DFT results

SOGGA predicts that the (100) Ta4AlSi surface (space group I422) (9.3 Å thick film) has a density of states N(E) averaged over approximately EF ± 0.2 eV of 0.854 states/eV per atom.
optB88-vdW gives Ba2GaSn6 (space group Fm-3m) a density of states N(E) averaged over approximately EF ± 0.4 eV of 0.500 states/eV per atom.
PBEsol gives a neutral Se vacancy defect (VSe) (next to 3 In) in a sheet of InSe2 (24-atom simulation cell) a computed largest energy gap near the Fermi level of 0.497 eV and a computed ε(lowest unoccupied) − ε(highest occupied) of 0.000 eV.
PBEsol gives Y5SiSe5 (space group P-1) (remark: doubtful: it relaxed to a cell whose proportions differ from the given one's by over 8%) a density of states N(E) averaged over approximately EF ± 0.4 eV of 0.206 states/eV per atom.
DD-r²SCANH gives Tl3TeO3F3 (space group R3) a computed largest energy gap near the Fermi level of 4.898 eV and a computed ε(lowest unoccupied) − ε(highest occupied) of 4.898 eV.
TM gives the (010) Sr8MgIn2 surface (space group Immm) (9.6 Å thick film) a density of states N(E) averaged over approximately EF ± 0.2 eV of 0.891 states/eV per atom.
r2SCAN predicts that DyPdBi (space group F-43m) has a spin polarization P close to the Fermi level of -89.79 %.
rVV10 predicts that ThNAt (space group P4/nmm) has a volume per atom of 28.0 A^3/atom.
rev-vdW-DF2 gives neutral Ag on the Sn site (AgSn) (4-fold site) in Ba2Ag4Sn3Ge (space group P-4m2) (30-atom supercell, elemental reference states) (remark: doubtful: it includes the strain energy of another functional's geometry) an energy of formation of 0.35 eV.
r2SCAN predicts that Ti2Al (space group I4/mmm) has a density of states N(E) averaged over approximately EF ± 0.4 eV of 0.763 states/eV per atom.
PBEsol predicts that a neutral Cr vacancy (14-fold site) in Cr5Ir (space group P4/mmm) (24-atom cell) has a mean outward NN displacement Δr around the defect of -0.011 Å and a displacement d_max of the most displaced host atom of 0.035 Å.
rVV10 gives a neutral W interstitial in NbW3S6Se2 (space group P-6m2) (36-atom cell, from the pure elements) an energy of formation of 2.25 eV.
HSE06 predicts that a neutral Pt vacancy (site 1 of 5) in NbPt12Al3 (space group P4/mmm) (32-atom cell) has a density of states N(E) averaged over approximately EF ± 0.4 eV of 0.341 states/eV per atom.
r2SCAN predicts that a neutral Si interstitial (Si(i)) in Ge5Si (space group P2/m) (72-atom simulation cell) has a displacement d_max of the most displaced host atom of 0.107 Å.
PBEsol gives Sn at the In position (SnIn) in TiAgZnIn (space group P4mm) (1 of 8 replaced) a density of states N(E) averaged over approximately EF ± 0.4 eV of 0.563 states/eV per atom.
PBEsol predicts that the (100) surface of Pb2CdS3 (space group Imm2) (4.2 Å film) has a surface energy of 0.25 J m-2.